DFT results

According to PET-OMat-S (machine-learned potential), tetragonal Al4Co6NiCu (space group I4/mmm) (remark: doubtful: the cell and its end members may not have kept one structure) has a mixing energy relative to CuCo3Al2 and NiCo3Al2 in the P4/mmm structure of 3.382 meV atom⁻¹.